[DFT-HSE06] Ga vacancy near the interface of Al2O3 on In0.5Ga0.5As(001) with As surface termination, 8.4 Å from interface 2 on the In0.5Ga0.5As side, lower As-terminated In0.5Ga0.5As (001) abutting Al2O3, 4×As coordination (remark: one site in one model; one charge is only metastable; this method missed its lab check): thermodynamic charge transition level ε(-2/-3) referenced to the In0.5Ga0.5As valence band maximum = 0.56 eV, thermodynamic transition level (-2/-3), energy below the conduction band edge of In0.5Ga0.5As = -0.04 eV, (-2/-3) charge transition level above the VBM of amorphous Al2O3 = 4.15 eV, energy from the -2/-3 transition level up to the amorphous Al2O3 CBM = 1.29 eV